Computed values

Within r²SCAN, CeHfO₄ (space group C2/c, no. 15) is found to have a shear modulus of 69.7 GPa and a Young modulus of 181 GPa.